Calculated properties

According to PBEsol ΔSCF on r²SCAN+rVV10 geometries, an F atom (in F4Mo; bonded to Mo; accepting an H bond from O; one of 2 alike) of the adsorbed product of the step O-H* + O-MoF5* → (O)2MoF4* + HF (earlier: MoF6 binds at O-H and loses F as HF) on amorphous InGaZnO4 with 6.9 OH per nm² (coverage 0.86 per nm²) (remark: not checked against measurements; one small patch, and a learned potential made the glass; the surface is metastable, as it has a lower form; the product may have lower forms; less sure, as electrons probably drifted into a level that the hole pulls down) has a F 1s XPS chemical shift referenced to the F atom bonded to Mo in the free MoF₆ molecule of -3.85 eV.
According to HSE06, a Zr atom (bonded to 6 O at 2.04 to 2.16 Å; 2.4 Å from the defect's centre; 2.8 Å into the amorphous ZrO2 from the interface) at an O vacancy (charge +2; 1.9 Å into the amorphous ZrO2 from the interface) in a stack of amorphous ZrO2 on amorphous Al2O3 (remark: one small model of the interface; includes a wider rearrangement of the stack; atoms move off their sites; the defect has rebonded away from its first site) has a ground-state intrinsic atomic orbital charge q_IAO of Zr of 1.63 e.
According to r²SCAN+rVV10, wz-ZnO with Ce and compensating vacancies on 4.17% and 4.17% of the cation lattice sites, respectively (zero stress, one Zn₄₄Ce₂O₄₈ SQS supercell, coherent switching path through the planar layered-hexagonal structure) (remark: includes an atom's hop to another site) has a mean displacement of the anion sublattice relative to the cation sublattice of 1.291 Å and a path-averaged Z* per anion of -2.01 e.
According to r2SCAN, Be-doped InSb (F-43m, 2.3×10²⁰ cm⁻³, 1.56% of In sites substituted) (ordered doping with neutral centers, lattice parameters constrained to undoped r2SCAN+rVV10 values, excluding spin-orbit coupling) (remark: not checked against measurements) has a no. of itinerant holes per dopant atom of 1.
According to optB88-vdW//rev-vdW-DF2, the reaction HCl* → Cl* + H* on Si-terminated IrSi(011) (axes b < a < c) precovered with 8.9 Cl per nm² (slab area 1.57 × 10⁻¹⁴ cm² per cell) (remark: the same calculation in rev-vdW-DF2 missed its lab check on clean surfaces' barriers; any barrier to entering the layer is left out) has an E_TS − E(gas-phase reactant) of 0.08 eV.
According to HSE06, W on C's site in Si2CN4 in Aea2 (with the pure elements as reservoirs) (remark: a hybrid suits this metal reservoir poorly; not checked against measurements) has a defect formation energy at mid-gap of 3.50 eV, a preferred defect charge q with the electron chemical potential at mid-gap of 0.00 e, a formation energy in the +2 charge state with the Fermi level at the valence band maximum of -0.79 eV, a formation energy in the +1 charge state with the Fermi level at the valence band maximum of 1.07 eV, a formation energy in the 0 charge state with the Fermi level at the valence band maximum of 3.50 eV and a formation energy in the -1 charge state with the Fermi level at the valence band maximum of 6.44 eV.
According to rev-vdW-DF2, the band of the Si-O stretch of O bonded to two Al and Si (mixed with the bend of OH bonded to two Al; skeletal bend at Si bonded to three C and O; one mode per cell) at the reacting site before the step O-SiMe3* + Al2Me6 → O-Al2Me5* + SiMe4 (earlier: SiMe3(NMe2) binds at O-H and loses NMe2 as HNMe2) on hydroxyl-covered (0001) face of alpha-Al₂O₃ with 15.3 bridged OH groups/nm² (computational cell 1.4 nm² in area) (remark: not checked against measurements) has an IR intensity per cell from the dynamic dipole normal to the surface of 66 km/mol.
At the rev-vdW-DF2 level, solid Cr(C13H15)2 (C13H15 has SMILES CC(C)(C)[c-]1ccc2ccccc21) (molecular crystal, space group P21/c, 2 formula units per primitive cell) (remark: this method missed its lab check on differences between like compounds; probably too high, as the crystal has no thermal expansion or disorder) shows a solid-to-vapor entropy change at 1 bar and 298 K of 243 J/(mol K).
At the r²SCAN-D4/SMD//B3LYP-D4 level, the aqueous cleavage of the Si-H bond of Si-H on the dimer of a nine-atom cage cut from Si(100) and capped with H (a cluster model of silicon) by OH⁻ with N(CH3)4⁺ (microsolvated by 3 additional H2O, c(preassociated etchant) = 1 mol/L, associative path) (remark: this method missed its lab check; the change with temperature is unreliable) shows a log10 of the Eyring rate constant per bond (s⁻¹) at 80 °C and 1 M preassociated etchant of 3.5.
At the rev-vdW-DF2 level, the band of the bend of OH bonded to Hf (the higher in wavenumber of 2 such; one mode per cell) at the reacting site before the step O-HfCl(OH)2* + H2O → O-Hf(OH)3* + HCl (earlier: HfCl4 binds at O-H and loses Cl as HCl, then H2O replaces the grafted group's Cl with OH, releasing HCl (twice)) on α-cristobalite SiO₂(101) surface with 4.9 single silanol groups per nm² (computational cell 1.6 nm² in area) (remark: such values missed their lab check in r2SCAN+rVV10; less sure, as it couples to atoms that were held) shows a harmonic vibrational frequency of 717 cm⁻¹.
According to r2SCAN, platinum cobalt oxide in R-3m (delafossite structure, in shear on (0001) along [01-10], other stresses relaxed) has a normal strain ε_n across the shear plane at γ = 38.5% of 0.6 % and a normal strain ε_n across the shear plane at γ = 42% of 6.0 %.
According to r2SCAN, an In atom (bonded to 4 O; to 5 O without the defect; 2.31 Å from the defect) at an O vacancy (charge +2; the missing O was bonded to 3 In and 1 Zn; nearest metals Zn at 2.1 Å, In at 2.3 Å, In at 2.4 Å, In at 2.6 Å and Ga at 3.8 Å) in amorphous InGaZnO_x (In/Ga/Zn molar ratio 3/1/1) (remark: such values missed their lab check, which had only other elements; a learned potential made the glass) has a ¹¹⁵In quadrupolar coupling constant C_Q of -210 MHz and an asymmetry parameter of the nuclear quadrupole interaction of 0.54.
According to HSE06, B on C's site next to Mg on Si's site in 4H-SiC in P63mc (on the quasi-cubic site of C and the quasi-cubic site of Si, net spin 1 μB at charge +2 and 2 μB at charge +1) (remark: it has rearranged away from the named sites; one charge is never the lowest (negative U); the same atoms are lower as another defect) has a ΔQ in the one-dimensional configuration coordinate diagram (+2/+1) of 1.47 amu^½ Å and a peak atomic displacement for the +2/+1 charge-state pair of 0.16 Å.
According to rev-vdW-DF2, the reaction AlCpI2* → AlI2* + (Cp)* on Al-terminated D023-ZrAl3(110) (remark: this method missed its lab check) has an E_TS − E_IS, with the adsorbed reactant as initial state of 0.39 eV and an E_TS − E(gas-phase reactant) of -2.09 eV.
At the r²SCAN+rVV10//rev-vdW-DF2 level, solid Yb(C12H26N5)(C5H5)2 (C12H26N5 has SMILES CC(C)N=C(N=C(N(C)C)N(C)C)[N-]C(C)C) (crystalline molecular solid, P-1 symmetry, primitive-cell Z = 2) (remark: the same calculation in rev-vdW-DF2 missed its lab check on differences between like compounds) shows a ΔE_sub (static, no vibrations) of 154.5 kJ/mol and a molar enthalpy of sublimation at T = 298 K, taken as the electronic sublimation energy minus 2RT of 149.5 kJ/mol.
According to r²SCAN+rVV10//rev-vdW-DF2, the reaction Ru(cyclo[CCHCHCHCH])* → Ru* + cyclo[CCHCHCHCH]* on Ru/Si-terminated CsCl-type RuSi(110) precovered with 14.4 Si per nm² (0.97 nm² cell) (remark: the same calculation in rev-vdW-DF2 missed its lab check on clean surfaces' barriers; the surface itself rearranges; the layer rearranges into a higher form than its reference, and a lower one may exist; only an estimate, as no saddle converged) has an E_a,rev (from separately adsorbed products) of 2.13 eV.